Simulation summary

Pt (Fm-3m), in tension along [110], other stresses relaxed
functional: r2SCAN
remark: a lower, probably false magnetic state was set aside
interatomic distance for the most elongated Pt–Pt neighbor pair under 0% tensile strain: 2.786 Å
interatomic distance for the most elongated Pt–Pt neighbor pair under 1% tensile strain: 2.814 Å
interatomic distance for the most elongated Pt–Pt neighbor pair under 1.75% tensile strain: 2.835 Å
interatomic distance for the most elongated Pt–Pt neighbor pair under 2.1% tensile strain: 2.845 Å
interatomic distance for the most elongated Pt–Pt neighbor pair under 2.5% tensile strain: 2.855 Å
interatomic distance for the most elongated Pt–Pt neighbor pair under 3% tensile strain: 2.869 Å